KNaH4N2 (Pm), at 1.5 GPa | r2SCAN meta-GGA | longest distance from N to its first shell of neighbours 1.024 Å | change in volume -9.268 %